First-principles data

Within LC-ωPBE + transition-state theory with a kT/h prefactor, a threefold-coordinated Ge with two Si and one Ge neighbours and an unpaired dangling bond, near SiO2 on relaxed Si0.75Ge0.25(001) (1.4 Å into the Si0.75Ge0.25 from interface 1, total charge 0, reaction: Ge• + HF → Ge-F + H) (remark: one path at one site in one model; the released atom ends up bonded, not free; not checked against measurements) is found to have a log10 of the zero-point-corrected forward rate per second (at 125 °C) of -9.2, a log10 of the zero-point-corrected forward rate per second (at 400 °C) of 0.0, a log10 of the zero-point-corrected reverse rate per second (at 125 °C) of -3.0 and a log10 of the zero-point-corrected reverse rate per second (at 400 °C) of 3.8.
Sn–O bond cleavage in Sn(OH)3-OSn(OH)3 (a cluster model of SnO2) by HF2⁻ in aqueous solution (explicit solvation by 2 extra H2O, etchant conc. 1 M, alternate mechanism to the lowest found, via initial addition of the new ligand to the metal) was studied in ωB97M-V/SMD//B3LYP-D4 (remark: this method missed its lab check; the metal has fewer neighbors than in many solids, so may react far more easily than its film; the metal may hold too few waters; ωB97M-V's barriers on metals are below measured ones; forms with a further bridge, which can be much lower, were left out), where its Gibbs energy barrier at 25 °C (largest rise from the reactants or any minimum reached first) equals 53.0 kJ/mol.
The reaction Si-O + H2 → Si-H + H-O of one molecule with one Si-O bond in amorphous phase of Si4O5N2 (one bond picked for low TS energy, r = 1.69 Å, attacked Si coordination: 3 N + 1 O, leaving O coordination: 2 Si, angle at leaving atom: 94°) was studied in PBE0-D3(BJ) on r2SCAN+rVV10 geometries (remark: a learned potential made the glass), where its calculated gap of the cell at Γ (before the molecule comes) equals 5.80 eV, its calculated gap of the cell at Γ (with the molecule beside it, before it reacts) equals 5.92 eV, its calculated gap of the cell at Γ (at the transition state) equals 5.66 eV and its calculated gap of the cell at Γ (in the product) equals 5.78 eV.
Pt on Si's site next to Te on Si's site in diamond cubic Si [Fd-3m] (net spin 0 μB at charge +2 and 1 μB at charge +1) was studied in DFT (r2SCAN) (remark: from an extrapolated curve; such barriers missed their lab check, and real ones can be far lower), where its classical capture barrier from the configuration-coordinate curves (electron capture at charge +2) equals 2.28 eV.
Within RPBE//r2SCAN+rVV10, the reaction Cl* + H* → HCl(g) (recombinative desorption) at facing atoms of two dimer rows (Ge-Cl and Ge-H) on otherwise uncovered germanium (001) surface with 2×1 periodicity (in-plane supercell area 2.56 nm²) (remark: not checked against measurements) is found to have a reaction energy (to the separated products) of 0.99 eV, a reaction energy (to the adsorbed products, before desorption) of 0.97 eV and a desorption energy of the gaseous product of 0.03 eV.
scission of surface-bound Al(CH3)3 into surface-bound Al(CH3)2 and CH3 on Mo(110) predosed with Cl to 8.0 atoms/nm² (slab cell with a surface area of 1.12 nm²) was studied in harmonic transition-state theory on RPBE//rev-vdW-DF2 (remark: the saddle has no imaginary mode on a rigid slab; the layer rearranges into a higher form than its reference, and a lower one may exist; may be too fast, as any rise to the separated fragments isn't counted; the reactant is unbound in this method, so this means little), where its log10 of the forward rate constant in s⁻¹ (200 °C) equals -10.2, its log10 of the forward rate constant in s⁻¹ (300 °C) equals -6.9 and its log10 of the forward rate constant in s⁻¹ (400 °C) equals -4.6.
Within BEEF-vdW on rev-vdW-DF2 geometries, an ordered monolayer of the phosphonic acid C18H39O3P (R-PO(OH)2 → RPO3H* + H*, R = octadecyl, H* on a surface anion) on bare tetragonal SrTiO3(001), SrO-ended (surface density 4.95 molecules per nm², 3 in each cell) (remark: not checked against measurements) is found to have a reaction energy per molecule (from the uncoated surface and the gas, negative if favourable) of -3.46 eV.
Within DFT (r2SCAN), an O atom (bonded to 3 In and 1 Zn; to 2 In and 1 Zn without the defect; 3.17 Å from the defect) at interstitial H (charge -1; as a hydroxyl; nearest metals Zn at 2.4 Å, Zn at 2.4 Å, Zn at 2.5 Å, In at 2.5 Å and In at 3.1 Å) in amorphous In-Zn oxide (In:Zn = 5:1) (remark: not checked against measurements; a learned potential made the glass; metals trap two of the electrons, and in HSE06 such forms are almost never as stable as charge +1; includes a lasting rearrangement of the glass; without the cell's charged background, about 0.2 eV higher per unit of positive charge; with the core hole its sign may differ) is found to have an initial-state O 1s binding-energy shift (relative to its element's mean in the defect-free film) of -0.24 eV and an initial-state O 1s binding-energy shift (relative to the same atom without the defect) of 0.46 eV.
gaseous HfHF3 (name: trifluorohydridohafnium) was studied in binary-encounter-Bethe (BEB) theory on G0W0 levels//ωB97X-D3(BJ) (remark: not checked against measurements), where its total electron-impact ionization cross section at 100 eV equals 7.66 Å², its total electron-impact ionization cross section at 200 eV equals 6.84 Å², its total electron-impact ionization cross section at 500 eV equals 4.44 Å² and its total electron-impact ionization cross section at 1000 eV equals 2.81 Å².
Within RPBE ΔSCF on r2SCAN+rVV10 geometries, a C atom (bonded to 3 H and C; one of 2 alike) of intact adsorbed HNEt2 on O-precovered Ru(0001) (0.25 ML, hcp sites, 2×2) (surface concentration Γ = 0.99 nm⁻²) (remark: not checked against measurements; the hole is probably overscreened in this small cell) is found to have a core-level C 1s binding-energy shift (relative to C bonded to 3 H and C in gaseous HNEt2, after adding the adsorbate-free surface's work function) of -0.80 eV.
Within ωB97M-V/C-PCM//B3LYP-D4 with no outer waters, the C3H2O4²⁻ binding step [Al(C3H2O4)2(H2O)2]⁻ + C3H2O4²⁻ ⇌ [Al(C3H2O4)3]³⁻ + 2 H2O in water (ligand, in any protonation state: malonate) (remark: the same calculation in ωB97M-V/SMD missed its lab check) is found to have a log10 of the binding constant at 25 °C of 16.7.
A C atom (in C2H6N; bonded to 3 H and N; one of 2 alike) of the adsorbed product of the step Ti(NMe2)4 → Ti(NMe2)3* + NMe2* on pristine Co(0001) (surface concentration Γ = 1.19 nm⁻²) was studied in PBEsol ΔSCF on r2SCAN+rVV10 geometries (remark: its lab check passed, but had no case like this; the product may have lower forms), where its core-level C 1s binding energy (from the Fermi level, calibrated to one measured line) equals 285.04 eV.
fluorinated TiO2(anatase)(101), 5.2 terminal / 5.2 bridging F per nm², with 2.6 O per nm² replaced by 2 F each (1.16 nm² slab cell) was studied in r2SCAN+rVV10 (remark: a rebuilt layer, which a real surface needn't reach), where its mean Bader charge before the modification (lifted surface Ti bonded to 3 F of the added atoms) equals 2.38 e, its mean Bader charge after the modification (lifted surface Ti bonded to 3 F of the added atoms) equals 2.48 e, its mean length of the intact back bonds to F before the modification (lifted surface Ti bonded to 3 F of the added atoms) equals 1.977 Å and its mean length of the intact back bonds to F after the modification (lifted surface Ti bonded to 3 F of the added atoms) equals 2.170 Å.
Within r2SCAN with a full core hole, an O atom (neighbours Ga at 1.85 Å (which has 4 O), Zn at 1.89 Å (4 O), In at 2.17 Å (6 O)) in amorphous oxide with a metal composition of In:Ga:Zn = 3:2:1 (pristine, quenched model 6, 1 eV broadening, energies calibrated against the measured ZnO peak) (remark: such values missed their lab check; a learned potential made the glass) is found to have an onset of the O K-edge absorption (where the cross-section reaches 0.25 Mb) of 532.06 eV, a centroid of the O K-edge absorption (over 528 to 548 eV) of 538.55 eV, a peak energy of the O K-edge absorption (1st of 2 peaks) of 535.3 eV and a peak energy of the O K-edge absorption (2nd of 2 peaks) of 542.1 eV.
A surface Ga atom (bonded to 2 O and 2 F, and to Cl of the adsorbate; 1.2 Å below the adsorbate-free surface's top heavy atom; one of 2 alike) beside reacted SiMe3Cl (split into C3H9Si (on F) and Cl (on Ga)) on fluorinated β-Ga2O3(010) with 2.9 terminal F/nm² and 8.7 bridging F/nm² (surface concentration Γ = 0.73 nm⁻²) was studied in PBEsol ΔSCF on r2SCAN+rVV10 geometries (remark: its lab check passed, but had no case like this; the surface is metastable, as it has a lower form; its calibration, in a metal, may not carry over; other products may be lower), where its core-level Ga 2p3/2 binding energy (from the vacuum level of the adsorbate-free surface, calibrated to one measured line) equals 1125.17 eV.
The recoil ejection of AlCl from the surface of reconstructed amorphous Al2O3 with OH, plus 0.9 HCl per nm² (kick along the outward normal to the group fragment of 1 Al and 1 Cl as a whole, which has 4 Al-O bonds to the surface and whose Al lies 2.50 Å below the highest atom, 1.11 nm² cell at 0 K) was studied in PBEsol on r2SCAN geometries (remark: not checked against measurements; a learned potential made the glass), where its frozen-atom removal energy (to take neutral fragment of 1 Al and 1 Cl far away with every atom frozen) equals 11.82 eV.
The reaction Al-O-H* + TiCl4 → Al-O-TiCl3* + HCl (next cycle's ligand exchange; following O-H* + AlMe3 → O-AlMe2* + CH4 and then O-AlMe2* + H2O → O-AlMe(OH)* + CH4 and then O-AlMe(OH)* + H2O → O-Al(OH)2* + CH4; the grafted Al is bonded to one O and one OH of the surface) on SiO2(101) (α-cristobalite, 4.9 single silanols/nm²) (A_cell = 1.63 nm²) was studied in r2SCAN+rVV10 (remark: not checked against measurements; the starting surface has a lower form), where its adsorption energy before reaction (negative if bound) equals -1.17 eV, its reaction energy (from the separated reactants to the separated products) equals -0.55 eV, its reaction energy (from the separated reactants to the adsorbed products, before desorption) equals -0.77 eV and its desorption energy of the gaseous product equals 0.22 eV.
Within rev-vdW-DF2//r2SCAN+rVV10, the etch reaction CoF2(s) + 2 HCl(g) → CoCl2(g) + 2 HF(g) of bulk solid CoF2 [P42/mnm] (remark: only r2SCAN+rVV10 has a lab check's verdict) is found to have an overall reaction energy per atom removed of 1.42 eV.
an isolated Nb adatom at the A-type step (square microfacet) of Pt(111) was studied in RPBE (remark: the adatom is metastable, as it's lower once it enters or rearranges the surface), where its energy at the step's foot relative to the terrace equals -1.377 eV.
the complex of Nb(CH3O)5 with atomic chlorine that precedes the gas-phase abstraction yielding Nb(CH3O)4(HCHO) and HCl (multiplicity: doublet) was studied in ωB97X-D3(BJ), where its entropy at 298 K and 1 bar relative to the separated reactants equals -114.4 J/(mol K), its Nb-Cl distance (additional bond between the two reactants) equals 2.48 Å, its Nb-Cl Mayer bond order (additional bond between the two reactants) equals 0.77, its O-Cl distance (additional bond between the two reactants) equals 2.61 Å, its O-Cl Mayer bond order (additional bond between the two reactants) equals 0.15 and its total Hirshfeld charge on the first reactant's atoms equals 0.26 e.
interstitial O near the interface in model 2 of a-SiO2 on a-InGaZnO4 (4.0 Å deep in a-InGaZnO4 from interface 2, coordination 2 In + 1 Zn (q = +1), 2 In + 1 Zn (q = -2)) was studied in hybrid DFT (HSE06) (remark: one site in one model; the glass itself may hold the carrier; the defect moves or rebonds away from this site; not converged with the cell's size; this method missed its lab check), where its transition level above valence band of amorphous InGaZnO4 (0/-2) equals 1.87 eV, its transition level below conduction band of amorphous InGaZnO4 (0/-2) equals 0.76 eV, its transition level above valence band of amorphous SiO2 (0/-2) equals 2.60 eV and its transition level below conduction band of amorphous SiO2 (0/-2) equals 4.87 eV.
An O atom (bonded to 3 In and 1 Zn; 3.27 Å from the defect) at an O vacancy with one H 2.6 Å away (charge -1; as H on metal; the missing O was bonded to 2 In and 2 Zn; the metals nearest to the vacant site are In at 1.6 Å, In at 1.9 Å, Zn at 2.6 Å, Zn at 2.7 Å and Zn at 2.9 Å) in amorphous oxide with a metal composition of In:Ga:Zn = 5:1:6 was studied in DFT (r2SCAN) (remark: not checked against measurements; a learned potential made the glass; it may ionize in a larger cell; metals trap two of the electrons, and in HSE06 such forms are almost never as stable as charge +1; without the cell's charged background, about 0.2 eV higher per unit of positive charge; with the core hole its sign may differ), where its initial-state O 1s binding-energy shift (relative to its element's mean in the defect-free film) equals 0.19 eV and its initial-state O 1s binding-energy shift (relative to the same atom without the defect) equals 0.00 eV.
the transition state of the gas-phase abstraction AlH(CH3)2 + CF3 → AlH(CH2)(CH3) + CHF3 (doublet path) was studied in ωB97X-D3(BJ), where its C-H distance (breaking bond) equals 1.28 Å, its C-H Mayer bond order (breaking bond) equals 0.59, its C-H distance (forming bond) equals 1.44 Å and its C-H Mayer bond order (forming bond) equals 0.41.
CH3CH(CH2)NH2 adsorbed on Al-terminated NiAl(100) was studied in r2SCAN+rVV10//rev-vdW-DF2 (remark: the same calculation in rev-vdW-DF2 missed its lab check), where its formation energy (against CH4(g), NH3(g) and H2(g)) equals 0.42 eV.
O-doped 4H-SiC (P6₃mc, 1.3×10²¹ cm⁻³, 2.78% of Si sites substituted) (neutral charge state, periodic dopant images, hexagonal site coordinated by 4 C, cell held at the pristine r2SCAN lattice, point symmetry m (Cs), SOC neglected) was studied in TASK on r2SCAN geometries (remark: not checked against measurements; another form is close in energy, and other methods may prefer it), where its dopant scattering potential for electrons (rms matrix element times cell volume, between states 0.79 Å⁻¹ apart and 0.40 eV from the band edge) equals 59 eV Å³.
Within r2SCAN on HSE06 geometries, fluorine on the oxygen site next to scandium on the hafnium site (F_O–Sc_Hf) in ordered Hf0.5Zr0.5O2 [Pc, No. 7] (polar orthorhombic phase, Hf and Zr in alternate (001) planes, charge -1, spin 1/2, on the O site with 2 Hf and 1 Zr at a mean 2.11 Å, about C1 symmetry, nucleus: Zr with 6 O at 2.08 to 2.27 Å and 1 F at 2.34 Å, with the most spin) (remark: hardly checked against measurements for such a metal; the orbital term is left out, and may be large; the isotropic part lacks core polarization; in a test radical the isotropic part was over 25% off the all-electron value) is found to have an axial ⁹¹Zr hyperfine coupling b (A∥ = a + 2b) of -15.1 MHz.
The reaction Ge-Ge + H2O → Ge-OH + H-Ge of one molecule with one Ge-Ge bond in amorphous phase of GeSe (one bond selected for low TS energy, r = 2.65 Å, CN(attacked Ge) = 2 Se + 2 Ge, CN(leaving Ge) = 2 Se + 2 Ge, angles to the bond at the leaving atom 99°, 108° and 140°) was studied in PBE0-D3(BJ) on r2SCAN+rVV10 geometries (remark: a learned potential made the glass), where its calculated gap of the cell at Γ (before the molecule comes) equals 1.99 eV, its calculated gap of the cell at Γ (with the molecule beside it, before it reacts) equals 2.00 eV and its calculated gap of the cell at Γ (in the product) equals 2.10 eV.
Within RPBE + transition-state theory with a kT/h prefactor, a onefold-coordinated O dangling bond (one Si neighbour) near the interface of SiO2 on Si(111), model 2 (0.7 Å into the amorphous SiO2 from interface 2, total charge 0, reaction: O-H → bare O + H in a nearby bond) (remark: one path at one site in one model; not checked against measurements) is found to have a log10 of the zero-point-corrected forward rate per second (at 125 °C) of -18.1, a log10 of the zero-point-corrected forward rate per second (at 400 °C) of -5.2, a log10 of the zero-point-corrected reverse rate per second (at 125 °C) of 5.2 and a log10 of the zero-point-corrected reverse rate per second (at 400 °C) of 8.6.
Within LDA on r2SCAN+rVV10 geometries, a free-standing (001) film of 6 cation layers cut from polar orthorhombic (Pca21) ZrO2 (polar axis c, 1×2 cell, with 1 × (O²⁻ added on the positive face and O²⁻ taken off on the negative face) per 53 Å² cell) (remark: not checked against measurements; it may have no barrier to the lower form; rough, as the bare film leaves this phase; only metastable) is found to have an energy change from the bare film (per pair of charges put on the faces, negative if favorable) of 2.276 eV.
the gas-phase reaction Ta(CH3)3Cl2 + CH3OH → Ta(CH3O)(CH3)3Cl + HCl was studied in ωB97M-V//ωB97X-D3(BJ) (remark: this method missed its lab check on activation energies), where its activation enthalpy at 298 K (from separated reactants, singlet path) equals 17.0 kJ/mol.
Within TASK, an O vacancy near the interface of amorphous Al2O3 on bixbyite In2O3(001) (interface 1, depth 3.0 Å into a-Al2O3, 3 aluminum neighbors) (remark: one site in one model; shallow levels aren't counted; a lower structure may be missing) is found to have a stable charge across the gap of bixbyite In2O3 of 2 e.
the gas-phase reaction HfCp2Cl2 + SiH(OSiH3)3 → HfHCpCl2 + Si(OSiH3)3(cyclo[CHCHCHCHCH]) (second reactant: a molecular model of a hydride; surface modeled: silica) was studied in r2SCAN-D4//ωB97X-D3(BJ) (remark: not checked against measurements), where its activation enthalpy at 298 K (from separated reactants, singlet path) equals 149.1 kJ/mol.